Computed values

Q: What does DFT-HSE06 give for NbW₂C₂ [R-3m]?
A: The volume per atom is 11.8 Å^3/atom.

Q: What does rVV10 give for PbB2S3F2 [P31m]?
A: The volume per atom is 16.9 Å^3/atom.

Task: estimate the HISS result for ZrSnO₄ [Cmmm] (at 2 GPa).
Answer: volume per atom 12.1 Å^3/atom

Task: estimate the mBEEF result for Ca₄HgO₅ [I4/m].
Answer: volume per atom 14.4 Å^3/atom